{"formula": "a 5-layer stack of BN in Ab Ba Cb Bc Cb stacking", "case": "sites lettered from the bottom, anions in capitals", "xc": "rev-vdW-DF2 with spin-orbit coupling", "remark": "not checked against measurements", "mean electrostatic potential at layer 2's atoms minus layer 1's (from the bottom) [mV]": 24.3, "mean electrostatic potential at layer 3's atoms minus layer 2's (from the bottom) [mV]": -134.7, "mean electrostatic potential at layer 4's atoms minus layer 3's (from the bottom) [mV]": -3.5, "mean electrostatic potential at layer 5's atoms minus layer 4's (from the bottom) [mV]": -28.6}
{"formula": "5-layer stack of WS2 in AbA BaB CbC BcB CbC stacking", "case": "sites lettered from the bottom, anions in capitals", "xc": "optB86b-vdW", "remark": "not checked against measurements", "mean electrostatic potential at layer 2's atoms minus layer 1's (from the bottom) [mV]": 7.9, "mean electrostatic potential at layer 3's atoms minus layer 2's (from the bottom) [mV]": 57.0, "mean electrostatic potential at layer 4's atoms minus layer 3's (from the bottom) [mV]": -0.3, "mean electrostatic potential at layer 5's atoms minus layer 4's (from the bottom) [mV]": -7.2}
{"formula": "5-layer stack of MoS2 in AbA CaC AbA BaB AbA stacking", "case": "sites lettered from the bottom, anions in capitals", "xc": "HSE06 on r2SCAN+rVV10 geometries", "remark": "not checked against measurements", "mean electrostatic potential at layer 2's atoms minus layer 1's (from the bottom) [mV]": 56.6, "mean electrostatic potential at layer 3's atoms minus layer 2's (from the bottom) [mV]": -51.3, "mean electrostatic potential at layer 4's atoms minus layer 3's (from the bottom) [mV]": -1.2, "mean electrostatic potential at layer 5's atoms minus layer 4's (from the bottom) [mV]": -6.5}
{"formula": "AbA BcB CbC BaB polytype of 4-layer WSe₂", "case": "sites lettered from the bottom, anions in capitals", "xc": "DFT (LDA)", "remark": "not checked against measurements", "mean electrostatic potential at layer 2's atoms minus layer 1's (from the bottom) [mV]": -50.6, "mean electrostatic potential at layer 3's atoms minus layer 2's (from the bottom) [mV]": -2.4, "mean electrostatic potential at layer 4's atoms minus layer 3's (from the bottom) [mV]": -76.7}